Simulation summary

NaY₂I₂Cl [I4/mmm, No. 139]; r2SCAN+rVV10; magnetic moment per atom: 0.0 Bohr magnetons per atom
MoRe₇Al₄ [Cm, No. 8]; r2SCAN; volume: 14 Å³/atom
MgCdAs4 [P21/c]; r2SCAN; density: 4.44 g/cm3; ΔE vs. competing phases: 45 meV per atom; cohesion energy: 2.64 eV per atom
RbHf₇N₈ [R3̄m, No. 166]; r2SCAN; density: 11.90 g/cm3; ΔE vs. competing phases: 37 meV per atom; cohesion energy: 6.97 eV per atom; D(EF): 0.21 per eV per atom
Bi₂Sn₅O₁₃(0 1 0) [P1̄, No. 2]; r2SCAN+rVV10; surface energy σ: 1.2 J m-2
Sr₉B₈O₇N₁₂ [Pm, No. 6]; r2SCAN+rVV10; rigidity modulus: 36 GPa; elastic modulus: 92 GPa
Hf₂TiAl [I4/mmm, No. 139]; r2SCAN; bulk modulus K: 108 GPa
K₂HF [R3̄m, No. 166]; HSE06; calculated minimum direct energy gap: 5.66 eV
molybdenum trioxide(101̄0) [P6₃cm, No. 185]; r2SCAN (remark: may be polar); surface energy σ: 1.6 J m-2
Bi₂Pt₂RhTe₄ [P3̄m1, No. 164]; r2SCAN+rVV10; density: 10.47 g/cm3; ΔE vs. competing phases: 93 meV per atom; cohesion energy: 4.01 eV per atom; D(EF): 0.40 per eV per atom
K₈Ba₈Nb₈TeS₃₁ [P1, No. 1]; HSEsol; magnetic moment per atom: 0.0 Bohr magnetons per atom
HgRhSiO₄(OH) [Pnma, No. 62]; PBEsol; volume: 10 Å³/atom
Na₃VSe₄ [P2₁/c, No. 14]; r2SCAN+rVV10; bulk modulus K: 24 GPa
YBiAl2O6 [R3]; r2SCAN; magnetic moment per atom: 0.0 Bohr magnetons per atom
NbPSe [Immm, No. 71]; r2SCAN+rVV10; magnetic moment per atom: 0.0 Bohr magnetons per atom
KScIr₅Ge₂ [P4/mmm, No. 123]; r2SCAN; formation enthalpy: -0.4 eV per atom
BaMg₂Pd(0 4 1) [Cmcm, No. 63]; r2SCAN; surface energy σ: 0.6 J m-2
zincblende boron antimonide; r2SCAN+rVV10; density: 6.14 g/cm3; ΔE vs. competing phases: 299 meV per atom; cohesion energy: 4.25 eV per atom
Pd5Au4Sn [Cmmm], (010) surface, slab: large; r2SCAN; energy of oxygen adsorption with the regularized-restored SCAN (r²SCAN) functional: 2.77 eV; OOH adsorption energy (r2SCAN): 4.35 eV; r2SCAN adsorption energy of O relative to that of OOH: -1.58 eV
NiIrSi [F4̄3m, No. 216]; r2SCAN; volume: 13 Å³/atom
cubic spinel zinc germanate(1 1 1) [Fd3̄m, No. 227]; r2SCAN; surface energy σ: 1.3 J m-2
BaSb2Te4 [P63mc]; r2SCAN+rVV10; magnetic moment per atom: 0.0 Bohr magnetons per atom
Fe₃Co₂B₂ [Cmmm, No. 65], dilute solid solution of copper; r2SCAN; E_sol(Cu): 0.41 eV; copper solution energy E_sol at saturation: 0.41 eV; misfit volume of Cu: 0.7 Å^3; solution enthalpy difference (at saturation minus from the element): 0.00 eV
LiY₄AlSi₂ [C2/m, No. 12]; r2SCAN; maximum atomic magnetic moment μ_max: 0.05 μB; μ_0M_s: 0.00 T; modulus of the electron spin polarization P(EF): 0.00 %; lowest energy among non-FM spin configurations, referenced to FM: -13 meV per magnetic atom